Calculated properties

Hf₄NiPd₇Sn₄ (P-43m, No. 215); r2SCAN meta-GGA; volume 17.3 Å³ per atom